Formula & Space group & System & Functional & Volume per atom [Å^3/atom] \\
\hline
delafossite PdCoO₂ & R-3m, #166 & -1.5% uniaxial strain along [1-100] & DFT-PBE & 10.6 \\